SnGe(11-20) surface [P6_3mc], hydrogen-terminated film, 4.3 Å thick; GGA-PBEsol; film thickness t between the outermost non-hydrogen atom centers 2.104 angstrom; minimum pair distance r_min (H atoms omitted) 2.608 angstrom
germanium-I(001) surface, hydrogen-terminated film, 8.5 Å thick; GGA-PBEsol; film thickness t between the outermost non-hydrogen atom centers 7.007 angstrom; minimum pair distance r_min (H atoms omitted) 2.441 angstrom
GeSi3(11-20) surface [R3m], hydrogen-terminated film, 3.9 Å thick; GGA-PBE; film thickness t between the outermost non-hydrogen atom centers 1.955 angstrom; minimum pair distance r_min (H atoms omitted) 2.352 angstrom